InAl3P4 [P-43m], Cu_In defect, alloy with ordered site occupancies; DFT-HSE06 (remark: less sure for a partly filled d or f shell; a charge may not be stable; the host's gap may be too narrow; this method missed its lab check); charge-state transition level (0/1+) referenced to the VBM: 0.06 eV; charge-state transition level (0/1+) under the CBM: 2.34 eV
HfSiO4 [I41/amd], Zr on Si's site; DD-RSH-CAM (remark: less sure for a partly filled d or f shell; a charge may not be stable; the carriers may be the host's own); charge-state transition level (1−/0) referenced to the VBM: 7.78 eV; charge-state transition level (1−/0) under the CBM: 1.12 eV; charge-state transition level (2−/1−) referenced to the VBM: 7.83 eV; charge-state transition level (2−/1−) under the CBM: 1.06 eV
amorphous ZrO2 with one added Ge atom, mean of per-cell minimum-energy sites; PBEsol on r²SCAN geometries (remark: not checked against measurements; a learned potential made the glass); charge-state transition level (2+/4+) referenced to the VBM: 1.93 eV
cubic yttrium oxide [Ia-3], Sn_Y defect, Y site type: 6 × O at mean 2.28 Å, spin polarization 1 μB at q = 0 and 0 μB at q = -1; DD-r²SCAN (remark: one charge is never the lowest (negative U)); charge-state transition level (1−/0) referenced to the VBM: 4.34 eV; charge-state transition level (1−/0) under the CBM: 2.48 eV